Computed values

gaseous CoCp(NCMe), name: (acetonitrile)(cyclopentadienyl)cobalt by B2GP-PLYP-D3(BJ)//ωB97X-D3(BJ) (remark: not checked against measurements; a ground state's spin is unsure; spin-contaminated) -> vertical ionization energy 6.81 eV, adiabatic ionization energy (the cation is rearranged) 5.53 eV, vertical electron affinity 0.62 eV
gaseous Pt(NH2)(acac), name: (acetylacetonato)(amido)platinum by PBE0-D3(BJ)//ωB97X-D3(BJ) (remark: not checked against measurements) -> vertical ionization energy 7.74 eV, adiabatic ionization energy 7.40 eV, vertical electron affinity 0.29 eV, adiabatic electron affinity 0.96 eV, anion vertical detachment energy 1.94 eV
gaseous TeCl(NiPr2), name: chloro(diisopropylamido)tellurium by CCSD(T)//ωB97X-D3(BJ) (remark: not checked against measurements) -> vertical ionization energy 8.04 eV, adiabatic electron affinity 1.46 eV, anion vertical detachment energy 3.08 eV
gaseous AsMe2(OtBu), name: (tert-butoxy)dimethylarsine by PBE0-D3(BJ)//ωB97X-D3(BJ) (remark: not checked against measurements) -> vertical ionization energy 8.33 eV, adiabatic ionization energy 7.81 eV
gaseous CoCl2(OMe2), name: dichloro(dimethyl ether)cobalt by CCSD(T)//ωB97X-D3(BJ) (remark: not checked against measurements) -> vertical ionization energy 9.61 eV, adiabatic ionization energy 8.99 eV, vertical electron affinity 1.35 eV, adiabatic electron affinity (the anion is in loosely held pieces) 1.74 eV, anion vertical detachment energy (the anion is in loosely held pieces) 2.86 eV
gaseous LaCl2(OEt), name: dichloro(ethoxo)lanthanum by CCSD(T)//ωB97X-D3(BJ) (remark: not checked against measurements) -> vertical ionization energy 10.25 eV, adiabatic ionization energy 9.40 eV, vertical electron affinity 0.98 eV, adiabatic electron affinity 1.07 eV, anion vertical detachment energy 1.20 eV
gaseous BMe2(OPh), name: dimethyl(phenoxy)borane by r²SCAN-D4//ωB97X-D3(BJ) (remark: not checked against measurements) -> vertical ionization energy 8.56 eV, adiabatic ionization energy 8.08 eV
gaseous SeMePh, name: methyl(phenyl)selenium by PBE0-D3(BJ)//ωB97X-D3(BJ) (remark: not checked against measurements) -> vertical ionization energy 7.64 eV, adiabatic ionization energy 7.56 eV
gaseous MnEt(CO)5, name: pentacarbonyl(ethyl)manganese by PBE0-D3(BJ)//ωB97X-D3(BJ) (remark: not checked against measurements; the double hybrid and the other functionals disagree) -> vertical ionization energy 8.53 eV, adiabatic ionization energy 8.00 eV
gaseous VHEt3, name: triethylhydridovanadium by r²SCAN-D4//ωB97X-D3(BJ) (remark: not checked against measurements) -> vertical ionization energy 6.96 eV, adiabatic ionization energy (the cation is rearranged) 5.74 eV, vertical electron affinity 0.82 eV, adiabatic electron affinity 1.38 eV, anion vertical detachment energy 1.70 eV
gaseous Mn(allyl)2, name: bis(allyl)manganese by CCSD(T)//ωB97X-D3(BJ) (remark: not checked against measurements; a ground state's spin is unsure) -> vertical ionization energy 6.37 eV, adiabatic ionization energy (the cation is rearranged) 6.18 eV, adiabatic electron affinity 0.56 eV, anion vertical detachment energy 0.86 eV
gaseous YCl2(NiPr2), name: dichloro(diisopropylamido)yttrium by r²SCAN-D4//ωB97X-D3(BJ) (remark: not checked against measurements) -> vertical ionization energy 7.71 eV, adiabatic ionization energy 7.32 eV, adiabatic electron affinity (the anion is rearranged) 0.96 eV, anion vertical detachment energy (the anion is rearranged) 1.27 eV
gaseous BMe2(dmae), name: (2-dimethylaminoethoxy)dimethylborane by CCSD(T)//ωB97X-D3(BJ) (remark: not checked against measurements) -> vertical ionization energy 8.74 eV, adiabatic ionization energy (the cation is in loosely held pieces) 7.71 eV
gaseous Nb(vinyl)Cl4, name: tetrachloro(vinyl)niobium by CCSD(T)//ωB97X-D3(BJ) (remark: not checked against measurements) -> vertical ionization energy 10.35 eV, adiabatic ionization energy (the cation is rearranged) 8.56 eV, vertical electron affinity 2.44 eV, adiabatic electron affinity 2.86 eV, anion vertical detachment energy 3.07 eV
gaseous NbCl5(NMe3), name: pentachloro(trimethylamine)niobium by PBE0-D3(BJ)//ωB97X-D3(BJ) (remark: not checked against measurements) -> vertical ionization energy 10.04 eV, adiabatic ionization energy (the cation is in loosely held pieces) 8.04 eV, vertical electron affinity 2.49 eV, adiabatic electron affinity 2.86 eV, anion vertical detachment energy 3.06 eV
gaseous NbF5(SMe2), name: (dimethyl sulfide)pentafluoroniobium by ωB97M-V//ωB97X-D3(BJ) (remark: not checked against measurements) -> vertical ionization energy 10.43 eV, adiabatic ionization energy (the cation is in loosely held pieces) 9.12 eV, vertical electron affinity 0.83 eV, adiabatic electron affinity 1.62 eV, anion vertical detachment energy 2.24 eV